1. Mg2Cu (Fddd), (010) facet, 8.9 Å film: BEEF-vdW average DOS within approximately ±0.2 eV of the Fermi level 0.406 states/eV per atom
2. AgPSe (Pnma), (100) facet, 18.4 Å film: DFT (PBEsol) work function Φ 4.6 eV
3. IrRh3 (I4/mmm), (100) facet, 3.8 Å film: r2SCAN+SOC surface energy γ 2.7 J/m2
4. TiSnS4 (P2221), Al-for-Sn substitution, 1 in 4: rMS-RPBEl (remark: doubtful: it relaxed to a cell whose proportions differ from the given one's by over 8%) theoretical largest energy gap near the Fermi level 0.936 eV, theoretical HOMO-LUMO gap 0.852 eV